DFT results

Formula  Symmetry  Case  Functional  Remark  Result
inward migration of F at the mixed Ru/Si-terminated (110) surface of CsCl-type RuSi  -  1.4 F/nm², most stable site at depth ≤ 2.15 Å → most stable site at 2.15–4.3 Å depth  r²SCAN+rVV10 on rescaled rev-vdW-DF2 geometries  not checked against measurements; the shallow and deep sites lie at nearly one depth; a host atom moved far off its site; metastable, as a structure with a displaced host atom lies lower  overall barrier (without zero-point energy) 0.05 eV
amorphous indium gallium oxide with an atomic In:Ga ratio of 3:1  -  Ga atom (bonded to 4 O; to 6 O without the defect; 2.49 Å from the defect) at an O vacancy holding one H (charge +1; as H on metal; the missing O was bonded to 3 In and 1 Ga; nearest metals In at 2.0 Å, In at 2.4 Å, Ga at 2.5 Å, In at 2.6 Å and In at 2.8 Å)  HSE06 on r²SCAN geometries  such values missed their lab check; a learned potential made the glass; includes a lasting rearrangement of the glass  quadrupole coupling C_Q of ⁷¹Ga 28.3 MHz
H-terminated Si₀.₅Ge₀.₅(100)-(2×1) with one H per dimer atom  -  etch step (*Ge)2(*SiH)Ge• + CF4(g) → (*Ge)2(*SiH)GeF + CF3(g) (the dangling bond taking F from CF4), 1.22 nm² supercell  transition-state theory on RPBE//r²SCAN+rVV10  r2SCAN+rVV10 missed its lab check on barriers; one random arrangement of the alloy; semilocal DFT tends to lower or remove radicals' barriers  log10 of the rate of crossing the barrier in s⁻¹ (from the gas at 1 Torr, per free site, 25 °C) -19.4; log10 of the rate of crossing the barrier in s⁻¹ (from the gas at 1 Torr, per free site, 250 °C) -9.5; log10 of the rate of crossing the barrier in s⁻¹ (from the gas at 1 Torr, per free site, 600 °C) -4.0
amorphous HfO₂/amorphous InGa₃Zn₂O₈ heterostructure  -  O atom (bonded to 1 Ga at 1.90 Å, 1 Zn at 1.99 Å and 1 Hf at 2.03 Å; 3.1 Å from the defect's centre; 0.2 Å into the amorphous InGa3Zn2O8 from the interface) at a Ga vacancy with added 3 H (charge 0; 2.5 Å into the amorphous InGa3Zn2O8 from the interface) in a stack  PBEsol ΔSCF on HSE06 geometries  atoms' shifts narrowly missed their lab check; one small model of the interface  core-level O 1s binding-energy shift (relative to the mean line inside the amorphous InGa3Zn2O8 without the defect) -0.62 eV; initial-state part of the O 1s shift (relative to the mean line inside the amorphous InGa3Zn2O8 without the defect) -0.64 eV; final-state (screening) part of the O 1s shift (relative to the mean line inside the amorphous InGa3Zn2O8 without the defect) 0.02 eV
Ag  Fm-3m  free-standing 2.29 nm diameter [110] nanowire, 69 atoms per repeat  r2SCAN  not checked against measurements  excess energy over the bulk crystal (0 K) 0.190 eV/atom; excess energy per nominal surface area (0 K) 1.01 J/m²
the reaction CH* → C* + H* on Rh(211) precovered with 5.6 C per nm²  -  1.07 nm² cell  optB88-vdW//rev-vdW-DF2  the same calculation in rev-vdW-DF2 missed its lab check on clean surfaces' barriers; the layer rearranges into a lower form than its reference; the layer has a lower arrangement that the search missed; the surface itself rearranges; counts from the reactant's rearranged layer  activation barrier from the adsorbed reactant 1.20 eV; reverse activation barrier from the separately adsorbed products 0.69 eV
bare anatase TiO2(101)  -  surface Ti atom (bonded to 4 O, and to 2 F of the adsorbate; 0.8 Å below the adsorbate-free surface's top heavy atom) beside reacted NF3 (split into NO (with O from the slab, with no bond to the surface) and 3 × F (on Ti)), coverage 0.86 per nm²  HSE06 ΔSCF on r²SCAN+rVV10 geometries  its lab check passed, but had no case like this; other products may be lower; less sure for a transition metal in a compound  core-level Ti 2p3/2 binding-energy shift (relative to the substrate's own line) 0.48 eV
amorphous 1:2:1 indium-gallium-zinc oxide  -  O atom (bonded to 2 Ga and 2 Zn; 2.74 Å from the defect) at an O vacancy holding one H (charge +1; as H on metal; the missing O was bonded to 2 Ga and 1 Zn; nearest metals Ga at 1.6 Å, Zn at 2.6 Å, Ga at 2.7 Å, Ga at 2.9 Å and Ga at 3.1 Å)  r2SCAN  not checked against measurements; a learned potential made the glass; without the cell's charged background, about 0.2 eV higher per unit of positive charge; with the core hole its sign may differ  initial-state O 1s binding-energy shift (relative to its element's mean in the defect-free film) 0.42 eV; initial-state O 1s binding-energy shift (relative to the same atom without the defect) 0.09 eV